formula & case & theory & remark & IIR per cell (E ⊥ surface) [km/mol] \\
\hline
amorphous SiO2 surface carrying 4.1 × 10¹⁴ OH/cm² & band of the twist of CH2 bonded to C and N (mixed with the umbrella of CH3 bonded to C; the higher in wavenumber of 2 such; one mode per cell) at the reacting site after the step O-H* + SiMe3(NEt2) → O-SiMe2(NEt2)* + CH4, lateral cell size 1.5 nm² & r²SCAN+rVV10 & not checked against measurements; one small patch, and a learned potential made the glass; the product may have lower forms & 0.0 \\